compound  space group  system  method  remark  result  observed
orthorhombic ZrSiO4 (zirconium silicate)  Cmmm  -  PBEsol  -  frequency of the lowest Γ-point optical mode (negative values denote imaginary frequencies) 133.7 1/cm; mean high-frequency relative permittivity 4.587; static refractive index n(0) averaged over directions 2.142  ZrSiO4 (zircon, I41/amd): electronic permittivity 3.84 (above 10^12 Hz), refractive index 1.925 (at 589 nm)
Sb2STe2  -  freestanding sheet  PBE+D3  -  frequency of the lowest Γ-point optical mode (negative values denote imaginary frequencies) 43.54 1/cm  -
monoclinic LaScTa2O8  P2  -  MACE-MPA-0 (machine-learned potential)  -  frequency of the lowest Γ-point optical mode (negative values denote imaginary frequencies) 75.99 1/cm  -
tetragonal ordered Si0.5Ge0.25Sn0.25  P-4m2  ε_biax = +2% in the (001) plane, all other strains zero  GFN1-xTB (tight binding)  -  frequency of the lowest Γ-point optical mode (negative values denote imaginary frequencies) 53.36 1/cm  -
beta-tin  -  ε_biax = +2% in the (001) plane, all other strains zero  PBEsol  -  frequency of the lowest Γ-point optical mode (negative values denote imaginary frequencies) 37.46 1/cm  -
trigonal ordered In0.5Ga0.5As  P3m1  ε_biax = -1.5% in the (0001) plane, all other strains zero  PBE  -  frequency of the lowest Γ-point optical mode (negative values denote imaginary frequencies) 42.22 1/cm  -
MoS2 (molybdenum disulfide)  -  freestanding sheet, lattice fixed to that of MoSe2  PBEsol  -  frequency of the lowest Γ-point optical mode (negative values denote imaginary frequencies) 272.1 1/cm  -
rhombohedral InGaMgO4  R3m  -1.5% biaxial strain parallel to (0001)  PBEsol  -  frequency of the lowest Γ-point optical mode (negative values denote imaginary frequencies) 96.36 1/cm; mean high-frequency relative permittivity 3.962; static refractive index n(0) averaged over directions 1.990; refractive index difference ne − no -0.045  -
hexagonal BaSi2 (barium disilicide)  P6/mmm  -  r2SCAN+D3(BJ)  -  frequency of the lowest Γ-point optical mode (negative values denote imaginary frequencies) -85.60 1/cm  -
2H-copper aluminum oxide  P6_3/mmc  uniaxial strain ∥ [0001]: -4.5%, transverse dimensions constant  CHGNet 0.3.0 (machine-learned potential)  -  frequency of the lowest Γ-point optical mode (negative values denote imaginary frequencies) -26.48 1/cm  -
Ba2RuNbO6  Fm-3m  -  MACE-MPA-0 (machine-learned potential)  -  frequency of the lowest Γ-point optical mode (negative values denote imaginary frequencies) 114.4 1/cm  -
orthorhombic MgCu2ZnO4  Pmmm  -  MACE-MPA-0 (machine-learned potential)  -  frequency of the lowest Γ-point optical mode (negative values denote imaginary frequencies) -210.3 1/cm  -
monoclinic Ta3Nb4P7  C2/m  -  MACE-MPA-0 (machine-learned potential)  -  frequency of the lowest Γ-point optical mode (negative values denote imaginary frequencies) 38.59 1/cm  -
rhombohedral Cd2AsBr  R3m  -  PBE+D3(BJ)  -  frequency of the lowest Γ-point optical mode (negative values denote imaginary frequencies) 28.42 1/cm  -
alpha-LiAlO2  R-3m  +0.5% biaxial strain in the (0001) plane  PBEsol  -  frequency of the lowest Γ-point optical mode (negative values denote imaginary frequencies) 252.2 1/cm; mean high-frequency relative permittivity 3.121  -
Hf2SeS  Imm2  -  PET-MAD-S 1.6 (machine-learned potential)  -  frequency of the lowest Γ-point optical mode (negative values denote imaginary frequencies) 110.0 1/cm  -
trigonal In3SbPAs  P3m1  -  PET-OMAD-S+D3(BJ) (machine-learned potential)  -  frequency of the lowest Γ-point optical mode (negative values denote imaginary frequencies) 29.40 1/cm  -
cubic CdV2O6 (cadmium metavanadate)  Fm-3m  -  PET-MAD-S 1.6+D3(BJ) (machine-learned potential)  -  frequency of the lowest Γ-point optical mode (negative values denote imaginary frequencies) -450.3 1/cm  -
rhombohedral NaAsSeTe  R3m  lattice fixed to that of NaSbSeTe  PBEsol  -  frequency of the lowest Γ-point optical mode (negative values denote imaginary frequencies) 40.04 1/cm  -
cubic CoAg2  Fm-3m  -  SevenNet-0 (machine-learned potential)  -  frequency of the lowest Γ-point optical mode (negative values denote imaginary frequencies) 107.8 1/cm  -
monoclinic ordered Ge0.375Si0.625  Cm  uniaxial [100] strain of +1.5%  GFN1-xTB (tight binding)  -  frequency of the lowest Γ-point optical mode (negative values denote imaginary frequencies) 70.60 1/cm  -
orthorhombic Ti4V4CN7  Amm2  -  MACE-MPA-0 (machine-learned potential)  -  frequency of the lowest Γ-point optical mode (negative values denote imaginary frequencies) 75.11 1/cm  -
cubic La4SbBi3  Pm-3m  -  AM05  doubtful: the k-mesh, or the interpolation on it, may be too coarse  frequency of the lowest Γ-point optical mode (negative values denote imaginary frequencies) 47.28 1/cm  -
monoclinic Mg2SnGeN4  Pc  -  PET-OMat-S (machine-learned potential)  -  frequency of the lowest Γ-point optical mode (negative values denote imaginary frequencies) 121.1 1/cm  -
trigonal Al2InGa3N3As3  P31m  -  MACE-MPA-0 (machine-learned potential)  -  frequency of the lowest Γ-point optical mode (negative values denote imaginary frequencies) 77.42 1/cm  -
trigonal HfSnSi2O8  P3  -  SevenNet-0 (machine-learned potential)  -  frequency of the lowest Γ-point optical mode (negative values denote imaginary frequencies) -35.07 1/cm  -
hexagonal GaZr  P-6m2  -  PBE  -  frequency of the lowest Γ-point optical mode (negative values denote imaginary frequencies) 97.13 1/cm  -
PtSe2 (platinum diselenide)  -  freestanding sheet  PET-MAD-S 1.6+D3(BJ) (machine-learned potential)  -  frequency of the lowest Γ-point optical mode (negative values denote imaginary frequencies) 162.0 1/cm  -
rhombohedral bismuth selenide  R-3m  pressurized to 6 GPa  PBE+D3(BJ)  -  frequency of the lowest Γ-point optical mode (negative values denote imaginary frequencies) 53.66 1/cm  -
BiInSe3  -  sheet  PBE+D4  -  frequency of the lowest Γ-point optical mode (negative values denote imaginary frequencies) 32.37 1/cm  -
cubic HgTaO3  Pm-3m  -  SevenNet-0 (machine-learned potential)  -  frequency of the lowest Γ-point optical mode (negative values denote imaginary frequencies) -112.3 1/cm  -
Sc3InN4  P4/mmm  -  PBE  -  frequency of the lowest Γ-point optical mode (negative values denote imaginary frequencies) 118.0 1/cm  -